{"compound": "amorphous In-Ga-Zn-O (In:Ga:Zn = 2:3:1)", "system": "O atom (bonded to 3 In and 1 Zn; 2.60 Å from the defect) at an O vacancy (charge +2; the missing O was bonded to 1 In, 2 Ga and 1 Zn; nearest metals In at 2.0 Å, Ga at 2.0 Å, Zn at 2.2 Å, Ga at 2.4 Å and Ga at 3.4 Å)", "method": "LAK on r2SCAN geometries", "remark": "such values missed their lab check; a learned potential made the glass; includes a lasting rearrangement of the glass", "¹⁷O quadrupole coupling C_Q (eQV_zz/h) [MHz]": 3.15}
{"compound": "amorphous indium zinc oxide with an atomic In:Zn ratio of 1:1", "system": "O atom (bonded to 2 In and 2 Zn at 1.95 to 2.35 Å), defect-free, quenched sample 6", "method": "LAK on r2SCAN geometries", "remark": "such values missed their lab check; a learned potential made the glass", "¹⁷O quadrupole coupling C_Q (eQV_zz/h) [MHz]": -1.51}
{"compound": "amorphous In-Ga-Zn oxide (In:Ga:Zn = 1:2:1)", "system": "O atom (neighbours Ga at 1.84 Å (which has 4 O), Ga at 1.85 Å (4 O), Ga at 2.03 Å (5 O); 2.85 Å from the defect) at interstitial H (charge -1; as H on metal; nearest metals Ga at 1.5 Å, Ga at 2.6 Å, Ga at 2.8 Å, Ga at 3.4 Å and Zn at 3.4 Å)", "method": "LAK on r2SCAN geometries", "remark": "such values missed their lab check; a learned potential made the glass; usually not the lowest form at this charge; includes a lasting rearrangement of the glass", "¹⁷O quadrupole coupling C_Q (eQV_zz/h) [MHz]": 6.14, "electric-field-gradient (EFG) asymmetry η": 0.35}
{"compound": "amorphous In-Ga-Zn-O (In:Ga:Zn = 2:1:3)", "system": "O atom (bonded to 2 In and 1 Zn; 2.99 Å from the defect) at an O vacancy holding one H (charge -1; as H on metal; the missing O was bonded to 3 In; nearest metals In at 2.1 Å, In at 2.6 Å, In at 2.6 Å, Ga at 2.6 Å and Ga at 3.1 Å)", "method": "DFT-r2SCAN", "remark": "such values missed their lab check; a learned potential made the glass; the structure isn't a minimum in HSE06; it may ionize in a larger cell; metals trap two of the electrons, and in HSE06 such forms are almost never as stable as charge +1", "¹⁷O quadrupole coupling C_Q (eQV_zz/h) [MHz]": 5.15, "electric-field-gradient (EFG) asymmetry η": 0.25}
{"compound": "amorphous indium zinc oxide with an atomic In:Zn ratio of 1:2", "system": "O atom (bonded to 1 In and 3 Zn; 3.44 Å from the defect) at an O vacancy (charge +2; the missing O was bonded to 2 In and 2 Zn; nearest metals Zn at 2.3 Å, Zn at 2.3 Å, In at 2.7 Å, In at 3.0 Å and Zn at 3.0 Å)", "method": "DFT-r2SCAN", "remark": "such values missed their lab check; a learned potential made the glass", "¹⁷O quadrupole coupling C_Q (eQV_zz/h) [MHz]": -2.16, "electric-field-gradient (EFG) asymmetry η": 0.43}
{"compound": "amorphous indium gallium oxide with an atomic In:Ga ratio of 1:5", "system": "O atom (bonded to 3 Ga at 1.87 to 2.05 Å), defect-free, quenched sample 8", "method": "LAK on r2SCAN geometries", "remark": "such values missed their lab check; a learned potential made the glass", "¹⁷O quadrupole coupling C_Q (eQV_zz/h) [MHz]": 4.39}
{"compound": "amorphous In-Ga-Zn-O (In:Ga:Zn = 3:2:1)", "system": "O atom (bonded to 1 Ga and 2 Zn; 3.75 Å from the defect) at an O vacancy holding two H (charge +2; as one H on metal and a hydroxyl; the missing O was bonded to 3 In and 1 Ga; nearest metals In at 2.1 Å, In at 2.2 Å, Ga at 2.4 Å, In at 2.4 Å and Ga at 3.7 Å)", "method": "LAK on r2SCAN geometries", "remark": "such values missed their lab check; a learned potential made the glass", "¹⁷O quadrupole coupling C_Q (eQV_zz/h) [MHz]": 5.04}
{"compound": "a-InGaZnO₄ cooled at a rate of 270 × 10¹² K/s", "system": "O atom (bonded to 2 In, 1 Ga and 1 Zn; to 2 In and 1 Ga without the defect; 2.79 Å from the defect) at an O vacancy with one H 3.0 Å away (charge -1; as H on metal; the missing O was bonded to 1 In, 1 Ga and 1 Zn; the metals nearest to the vacant site are Zn at 1.6 Å, In at 2.0 Å, Ga at 2.5 Å, Zn at 3.1 Å and Zn at 3.5 Å)", "method": "DFT-r2SCAN", "remark": "such values missed their lab check; a learned potential made the glass; it may ionize in a larger cell; metals trap two of the electrons, and in HSE06 such forms are almost never as stable as charge +1; includes a lasting rearrangement of the glass", "¹⁷O quadrupole coupling C_Q (eQV_zz/h) [MHz]": 3.87, "electric-field-gradient (EFG) asymmetry η": 0.47}
{"compound": "amorphous gallium zinc oxide with an atomic Ga:Zn ratio of 5:1", "system": "O atom (bonded to 2 Ga and 1 Zn at 1.80 to 2.15 Å), defect-free, quenched sample 7", "method": "r2SCAN with semicore states", "remark": "such values missed their lab check; a learned potential made the glass", "¹⁷O quadrupole coupling C_Q (eQV_zz/h) [MHz]": -4.80}
{"compound": "amorphous indium gallium oxide with an atomic In:Ga ratio of 2:1", "system": "O atom (bonded to 3 In and 1 Ga at 2.05 to 2.25 Å), defect-free, quenched sample 8", "method": "r2SCAN with semicore states", "remark": "such values missed their lab check; a learned potential made the glass", "¹⁷O quadrupole coupling C_Q (eQV_zz/h) [MHz]": -3.20}
{"compound": "amorphous indium zinc oxide with an atomic In:Zn ratio of 2:1", "system": "O atom (bonded to 3 In and 1 Zn; 2.76 Å from the defect) at an O vacancy (charge +2; the missing O was bonded to 2 In and 2 Zn; nearest metals Zn at 2.1 Å, In at 2.4 Å, Zn at 2.5 Å, In at 2.7 Å and In at 3.2 Å)", "method": "DFT-r2SCAN", "remark": "such values missed their lab check; a learned potential made the glass", "¹⁷O quadrupole coupling C_Q (eQV_zz/h) [MHz]": -2.43, "electric-field-gradient (EFG) asymmetry η": 0.70}
{"compound": "amorphous gallium zinc oxide with an atomic Ga:Zn ratio of 2:1", "system": "O atom (bonded to 2 Ga and 1 Zn; 3.51 Å from the defect) at an O vacancy (charge +2; the missing O was bonded to 2 Ga and 1 Zn; nearest metals Zn at 2.2 Å, Ga at 2.7 Å, Ga at 3.3 Å, Ga at 3.5 Å and Zn at 3.5 Å)", "method": "HSE06 on r2SCAN geometries", "remark": "such values missed their lab check; a learned potential made the glass", "¹⁷O quadrupole coupling C_Q (eQV_zz/h) [MHz]": 5.09}
{"compound": "amorphous indium zinc oxide with an atomic In:Zn ratio of 1:3", "system": "O atom (bonded to 1 In and 3 Zn; 3.56 Å from the defect) at interstitial H (charge -1; as a hydroxyl; nearest metals Zn at 2.5 Å, Zn at 2.6 Å, Zn at 2.7 Å, Zn at 2.7 Å and In at 2.9 Å)", "method": "HSE06 on r2SCAN geometries", "remark": "such values missed their lab check; a learned potential made the glass; it may ionize in a larger cell; metals trap two of the electrons, and in HSE06 such forms are almost never as stable as charge +1; includes a lasting rearrangement of the glass", "¹⁷O quadrupole coupling C_Q (eQV_zz/h) [MHz]": 2.66}
{"compound": "amorphous indium gallium oxide with an atomic In:Ga ratio of 1:2", "system": "O atom (bonded to 1 In and 3 Ga; 2.74 Å from the defect) at an O vacancy holding one H (charge +1; as H on metal; the missing O was bonded to 1 In and 2 Ga; nearest metals Ga at 1.9 Å, In at 2.3 Å, Ga at 2.5 Å, Ga at 2.8 Å and Ga at 3.5 Å)", "method": "LAK on r2SCAN geometries", "remark": "such values missed their lab check; a learned potential made the glass", "¹⁷O quadrupole coupling C_Q (eQV_zz/h) [MHz]": 1.68}
{"compound": "amorphous indium gallium oxide with an atomic In:Ga ratio of 1:1", "system": "O atom (bonded to 3 In and 1 Ga at 1.88 to 2.36 Å) (the lower in coupling of 2 such), defect-free, quenched sample 7", "method": "r2SCAN with semicore states", "remark": "such values missed their lab check; a learned potential made the glass", "¹⁷O quadrupole coupling C_Q (eQV_zz/h) [MHz]": -2.30}
{"compound": "amorphous In-Ga-Zn-O (In:Ga:Zn = 10:1:1)", "system": "O atom (bonded to 4 In; 3.70 Å from the defect) at interstitial H (charge -1; as a hydroxyl; nearest metals In at 2.7 Å, In at 2.8 Å, Zn at 2.9 Å, In at 3.2 Å and In at 3.3 Å)", "method": "HSE06 on r2SCAN geometries", "remark": "such values missed their lab check; a learned potential made the glass; it may ionize in a larger cell; metals trap two of the electrons, and in HSE06 such forms are almost never as stable as charge +1", "¹⁷O quadrupole coupling C_Q (eQV_zz/h) [MHz]": 2.29}